[r2SCAN meta-GGA] Pt5Ga3 (Cmmm), Si substituting for Ga (next to 2 Ga and 10 Pt), 1 in 12: substitutional energy = 0.45 eV